DFT results

Mo6AcLiSe6S2 in P1, #1
functional: r²SCAN+rVV10
E_f: -0.99 eV per atom

Lu6Y5AgO18 in P-1
functional: DFT-HSE06
computed energy gap: 1.96 eV

Ac3GeS2 in I4/mmm, #139
functional: DFT-r2SCAN
compression modulus: 64 GPa

CdCa2O3 in Immm, #71
functional: DFT-HSE06
computed smallest direct band-gap energy E_g,dir: 4.17 eV
bandgap calculated with spin–orbit coupling (SOC): 3.62 eV

(001)-oriented Ir8Sc7Na15O30 surface in C2/m, #12
functional: DFT-r2SCAN
remark: may be polar
specific surface energy: 1.25 J/m²

Cs2TeBr2F4 in P-1, #2
functional: DFT-r2SCAN
shear modulus of elasticity: 3 GPa
Young's modulus (Y): 8 GPa

Nb2Hf3La2N7 in Pm, #6
functional: DFT-r2SCAN
weighted surface energy γ̄ (Wulff shape): 1.27 J/m²
fraction of the Wulff shape covered by the predominant {hkl} family: 56 %
Wulff shape flatness: 1.2
equilibrium crystal shape (ECS) elongation: 1.02
sphericity (Wulff construction): 0.84
formation energy E_f of 5 nm NPs: -1.470 eV per atom

(01-11)-oriented Ga3Pt2 surface in P-3m1, #164, slab: large
functional: RPBE
RPBE adsorption energy of O: 1.15 eV
RPBE-calculated adsorption energy E_ads for CO: -0.63 eV
DFT-RPBE adsorption energy of atomic oxygen minus that of CO: 1.78 eV